{"compound": "thermal ALD of IrSi on Si-terminated IrSi(011) (b < a < c) using Ir(acac)(CO)₂ followed by SiH₃N(CH₃)₂", "system": "doses: 10 Pa for 2 s then 100 Pa for 10 s, with 5 s purges, acac: acetylacetonate", "method": "a mean-field microkinetic model on RPBE//rev-vdW-DF2 (worse than guessing on published processes)", "remark": "this model missed its lab check; growth from the precursor alone may be false; the precursor already loosens a ligand as it lands; the model has no sink for the precursor's carbon, so any that stays limits growth; saturation is unsure, as dense layers rebuild the surface; self-limited growth", "net Ir growth per cycle (400 °C) [atoms/nm²]": 5.3, "net Si growth per cycle (400 °C) [atoms/nm²]": 7.4}
{"compound": "three-step thermal ALD of Ir on Ir(111) ([Ir(chd)(EtCp)] → O₂ → CH₃OH)", "system": "doses: 10 Pa for 2 s then 100 Pa for 10 s then 100 Pa for 10 s, with 5 s purges, chd: 1,3-cyclohexadiene", "method": "a mean-field microkinetic model on r2SCAN+rVV10//rev-vdW-DF2 (worse than guessing on published processes)", "remark": "this model missed its lab check; the model has no sink for the precursor's carbon, so any that stays limits growth; no growth of Ir, with solid C favoured; that may be false, as this functional puts deposition too far uphill; not yet steady", "net Ir growth per cycle (100 °C) [atoms/nm²]": 0.00}